formula & space group & method & total magnetic moment per atom [μB per atom] \\
\hline
HfMn3Zn8 & P3m1 & SCAN+rVV10 & 0.8 \\